DFT results

formula  system  method  highest occupied level of the slab relative to the vacuum level before the reaction [eV]  position of the initial slab's lowest empty electronic state relative to E_vac [eV]  E_HOMO (slab, vs. vacuum, after reaction, any gas product removed) [eV]  lowest unoccupied energy level of the product slab with respect to vacuum, without any gaseous by-product [eV]
(101) face of α-cristobalite (SiO2) bearing 4.9 single silanols (≡Si–OH) per square nanometre  reaction O-WF5* + MeNH2 → O-WF4(NHMe)* + HF (co-reactant's ligand exchange; following O-H* + WF6 → O-WF5* + HF; the grafted W is bonded to one O of the surface), calculated in a cell of 1.63 square nanometers  r²SCAN+rVV10  -8.51  -5.16  -7.74  -4.53